## Pd5Au7 [C2/m]
PET-OMat-S (machine-learned potential) results
remark: without LO-TO splitting
ω_max(Γ): 172 1/cm

## SbSeO [C2]
rVV10 results
remark: without LO-TO splitting
ω_max(Γ): 505 1/cm

## TiNbWAl [F-43m]
PET-OMat-S (machine-learned potential) results
remark: without LO-TO splitting
ω_max(Γ): 313 1/cm

## BaCa3Pd [P6_3/mmc]
DFT (PBEsol) results
remark: without LO-TO splitting
ω_max(Γ): 190 1/cm

## BaGa2Ge2 [I4/mmm]
DFT (PBEsol) results
remark: without LO-TO splitting
ω_max(Γ): 187 1/cm

## Rh2ZnSn4 [R-3m]
PET-OMat-S (machine-learned potential) results
remark: without LO-TO splitting
ω_max(Γ): 212 1/cm

## LaNiGa [P6_3/mmc]
DFT (PBEsol) results
remark: without LO-TO splitting
ω_max(Γ): 205 1/cm

## NiBi4 [P4/nbm]
DFT (PBEsol) results
remark: without LO-TO splitting
ω_max(Γ): 129 1/cm

## Rb2PdO2 [Cmc21]
SevenNet-0 (machine-learned potential) results
remark: without LO-TO splitting
ω_max(Γ): 446 1/cm

## NbCoTe2 [P3m1]
PET-OMat-S+D3(BJ) (machine-learned potential) results
remark: without LO-TO splitting
ω_max(Γ): 289 1/cm

## Hf3ZrFe4 [P4/mmm]
MACE-MPA-0 (machine-learned potential) results
remark: without LO-TO splitting
ω_max(Γ): 241 1/cm

## TiTaNbRu3 [P4mm]
DFT (PBEsol) results
remark: without LO-TO splitting
ω_max(Γ): 289 1/cm